DFT results

Within SevenNet-l3i5 (machine-learned potential), orthorhombic Ge3Sn2Pb3 in No. 42 is found to have a Voigt–Reuss–Hill shear modulus of 5.57 GPa, an E_VRH of 15.92 GPa, a highest zone-center phonon frequency of the computed cell of 200.2 cm⁻¹, a Poisson's ratio from the Hill-averaged bulk and shear moduli of 0.429, a longitudinal wave velocity of the polycrystalline aggregate of 2.620 km s⁻¹ and a S-wave velocity of the polycrystalline material of 0.925 km s⁻¹.
Within PET-MAD-S 1.6 (machine-learned potential), rhombohedral Pb3Sn2S2Se3 in No. 160 is found to have a heat of formation of -0.58 eV per atom.
Al3As2Sb in P63mc was studied in GGA-PBEsol, where its heat of formation equals -0.29 eV per atom.
tetragonal Sc2InSi2 in No. 127 was studied in HSE (remark: doubtful: it includes the strain energy of another functional's geometry), where its heat of formation equals -0.64 eV per atom.
orthorhombic MgCd2O3 in No. 36 was studied in GGA-PBEsol, where its calculated lowest direct band-gap energy E_dir equals 0.792 eV.
Within r²SCAN, a neutral gold monovacancy in rhombohedral Mg4Au2Zn in No. 166 (28-atom cell, from the pure elements) is found to have an E_form of 2.14 eV.
Within r²SCAN, a neutral chromium monovacancy in cubic Nb3Cr in No. 225 (32-atom cell) is found to have a density of states within about 0.4 eV of the Fermi energy of 1.190 states/eV per atom.
Within r2SCAN+D3(BJ)+SOC, the (110) surface of Ca2In2Bi3 in C2/m (8.7 Å film) is found to have an electron work function of 3.65 eV.
Within GGA-PBEsol, the (100) surface of CdHg2S3 in Cmc21 (6.2 Å film) is found to have a calculated lowest direct band-gap energy E_dir of 1.783 eV.
Within SevenNet-l3i5 (machine-learned potential), Hf2Mn3Ga in P63/mmc (remark: without LO-TO splitting) is found to have a highest-frequency Γ mode without LO–TO splitting of 265 cm⁻¹.
Within rev-vdW-DF2, the (101) surface of CaSc2Pt3 in P4/mmm (12.4 Å film) (remark: doubtful: it includes the strain energy of another functional's geometry) is found to have a specific surface energy of 1.69 J/m2.
The (110) surface of ScNi in Pm-3m (13.3 Å film) was studied in DFT-LDA, where its density of states within about 0.2 eV of the Fermi energy equals 0.712 states/eV per atom.